Simulation summary

ZnAg₂SiSeS₃ [No. 1]
functional: PBEsol
bulk modulus: 67 GPa

PtVGe [No. 11], under biaxial strain of +4.5% in the (100) plane, other dimensions fixed
functional: r²SCAN
lowest optical phonon at the zone centre (negative if imaginary): 67.72 cm⁻¹

GaIn₃Ag₄O₈ [No. 164]
functional: PET-MAD-S 1.6 (machine-learned potential)
elastic constant C44: 8.18 GPa
Poisson's ratio (Hill average): 0.391

Ga₂B₃As₃Sb₂ [No. 44]
functional: LDA
remark: doubtful: it includes the strain energy of another functional's geometry
formation energy: 0.15 eV/atom

AlCa₃O [No. 221]
functional: r2SCAN+rVV10
calculated band gap: 0.00 eV

La₃As₂Sb [No. 164]
functional: vdW-DF3-opt2
density of states within about 0.2 eV of the Fermi level: 0.148 states/eV per atom

Cs₅H₄F [No. 12]
functional: PBEsol
formation energy: -0.69 eV/atom

hexagonal Co₃N, biaxially strained by -2.25% in the (112̄0) plane
functional: HSE06
remark: doubtful: the cell isn't fully relaxed
volume: 10.8 Å³/atom

Ba₃OS₂ [No. 164], +0.8% uniaxial deformation along [11̄00]
functional: r²SCAN
calculated band gap: 2.46 eV

GePb2C2Sn [I-4m2]
functional: HISS
calculated band gap: 0.00 eV

InGaPSb [Pmm2], +1.5% uniaxial strain along [100]
functional: HSE06
remark: without LO-TO splitting
highest zone-center phonon frequency: 319 cm-1

InHgAsSe [No. 8]
functional: LDA
volume: 27.5 Å³/atom

chalcopyrite InAgS₂ [No. 122], shear strain of +4.5% between the [100] and [001] directions
functional: CHGNet 0.3.0 (machine-learned potential)
energy relative to the unstrained cell: 0.969 meV/atom
shear stress: 0.283 GPa

Ag₂PbSe₂ [No. 164]
functional: vdW-DF2
mean electron effective mass: 0.14 m_e

Pt2Cu2Al [I4/mmm]
functional: MS0
density of states within about 0.2 eV of the Fermi level: 0.221 states/eV per atom

TaRuRhCu [Pmmm]
functional: PBEsol
lowest optical phonon at the zone centre (negative if imaginary): 121.3 cm⁻¹
electron-phonon coupling constant λ: 0.393
electrons' mean free path at 300 K: 4.491 nm